Calculated properties

- clean CoSi₂(111) surface with Si–Co–Si trilayer termination, surface Co atom (bonded to 7 Si, and to Mg of the adsorbate; 0.6 Å below the adsorbate-free surface's top heavy atom) beside intact adsorbed MgCp2, 0.91 nm⁻² coverage: r2SCAN+rVV10 (remark: partly dissociated, with a bond stretched by over 18%) minimum bond distance r_min(Co–Si) 2.24 Å, longest Co-Si bond distance 2.36 Å, substrate–adsorbate bond distance d(Co–Mg) 2.52 Å